Calculated properties

ordered LiBr0.25Cl0.75 [Pm-3m]
functional: WC
remark: doubtful: it includes the strain energy of another functional's geometry
energy of mixing from LiCl and LiBr in the Fm-3m structure: 12.21 meV/atom

ordered LiBr0.5Cl0.5 [P4/mmm]
functional: PET-OMAD-S (machine-learned potential)
energy of mixing from LiCl and LiBr in the Fm-3m structure: 15.27 meV/atom